Simulation summary

compound, symmetry, case, method, remark, result
dissociation of adsorbed Mo(CO)6 into adsorbed Mo(CO)5 and CO on Si-terminated hexagonal MoSi2(10-11), -, -, harmonic transition-state theory on optB88-vdW//rev-vdW-DF2, the same calculation in rev-vdW-DF2 missed its lab check on barriers; the surface itself rearranges, "log10 of the reverse rate constant in s⁻¹ at 300 °C, per site at unit coverages -5.5"
cubic In2O3, -, "Rh dopant on an In site, S6-symmetric In site, neutral", PBEsol (partly with r²SCAN force constants) + T-matrix and Boltzmann transport, the same calculation in r2SCAN missed its lab check, concentration of defects at which the phonon thermal conductivity at 300 K falls by 10% 3e+20 cm⁻³
solution-phase reaction C6H8O7 + [WO4]²⁻ → H2O + [WO2(C6H5O7)(OH)]²⁻ (solvent: water), -, "ligand, in any protonation state: citrate", r²SCAN-D4/SMD//B3LYP-D4 with no outer waters, "not checked against measurements, and ωB97M-V/SMD's mean absolute error on binding constants is 8.1 log units", base-10 logarithm of the equilibrium constant at 25 °C 19.0
monoclinic HfO2, -, "Lu dopant on a Hf site, in its lowest form at each charge", hybrid DFT (HSE06), not checked against measurements, "hydrostatic strain-induced shift in formation energy for charge state q = -1 at ΔV/V = -1.5%, with EF at the valence band maximum 111 meV; hydrostatic strain-induced shift in formation energy for charge state q = -1 at ΔV/V = +1.5%, with EF at the valence band maximum -101 meV; formation energy at -2% (001) biaxial strain relative to the unstrained crystal, charge state -1, Fermi level at the valence band maximum 283 meV; formation energy at +2% (001) biaxial strain relative to the unstrained crystal, charge state -1, Fermi level at the valence band maximum -230 meV; change in defect formation energy at -1% strain under uniaxial stress along [100], charge state -1, Fermi level at the VBM 68 meV; change in defect formation energy at +1% strain under uniaxial stress along [100], charge state -1, Fermi level at the VBM -69 meV"
Sn–O bond cleavage in Sn(OH)3-OSn(OH)3 (a cluster model of SnO2) by H3PO4 in aqueous solution, -, "3 further explicit waters, etchant at 1 mol/L, a path on which the metal first binds the new group", r²SCAN-D4/SMD//B3LYP-D4, "this method missed its lab check; includes the metal's uptake of water; the metal may hold too few waters; forms with a further bridge, which can be much lower, were left out", "G(reactant complex) − G(separated reactants) at 25 °C -55.7 kJ mol⁻¹; ΔG at 25 °C from the separated reactants to the first transition state (Sn–O bond formation with hydrogen transfer) -45.5 kJ mol⁻¹; ΔG(INT1) at 25 °C relative to separated reactants (scissile bond intact, incoming non-water ligand coordinated to the metal) -63.3 kJ mol⁻¹; Gibbs free energy of the second intermediate (bond intact, new non-water ligand on the metal) relative to the separated reactants at 25 °C -109.8 kJ mol⁻¹; relative free energy of the product complex (PC) at 25 °C, with the sum of the isolated reactants set to zero -68.2 kJ mol⁻¹"
Ge-alloyed polar Pca2₁ ZrO2 with Ge on 6.25% of cation sites, -, "(001) film at -2% biaxial strain, one quasi-random Zr30Ge2O64 cell, lowest unconstrained path found for polarization reversal in 32 formula units", HSE06 on r²SCAN+rVV10 geometries, -, calculated energy gap (at the transition state) 5.5 eV
amorphous In-Ga oxide (In:Ga = 3:1), -, "O atom (bonded to 2 In and 1 Ga at 1.81 to 2.24 Å), defect-free, quenched sample 2", r²SCAN with semicore states, such values missed their lab check; a learned potential made the glass, NQCC C_Q for ¹⁷O 3.97 MHz
"SiH3(NEt2) adsorbed on Si(100)-(2×1), with one OH and one H on each dimer, and every OH on the same side of the row", -, "coverage 0.85 per nm², intact", r²SCAN+rVV10, not checked against measurements, adsorption energy (negative if bound) -0.67 eV
gas-phase dissociation InMe(NMe2) → In(NMe2) + CH3, -, -, r²SCAN-D4//ωB97X-D3(BJ), not checked against measurements, bond cleavage energy at 0 K 0.75 eV
amorphous In-Ga-Zn oxide (In:Ga:Zn = 4:1:1), -, "O atom (bonded to 1 In and 2 Ga at 1.85 to 2.13 Å), defect-free, quenched sample 1", r²SCAN with semicore states, such values missed their lab check; a learned potential made the glass, NQCC C_Q for ¹⁷O 5.36 MHz
AlMe2Cl adsorbed on a free monolayer of MoS2, -, "coverage 0.72 per nm², intact", r²SCAN+rVV10, not checked against measurements, adsorption energy referenced to half a gas-phase [AlMe2Cl]2 molecule 0.15 eV
monoclinic ZrO2, P2_1/c, "defect pair of interstitial H and a missing O atom, in its lowest form at each charge", DD-r²SCAN, the supercell may bias an open shell's anisotropy; not checked against measurements, "strain derivative of the defect formation energy, dE_f/dε, for biaxial tension in the (001) plane, q = -2, EF at the VBM -162 meV/%; ∂E_form/∂ε for [100] uniaxial loading with free lateral relaxation, tensile strain positive, charge -2, Fermi energy at the VBM -116 meV/%"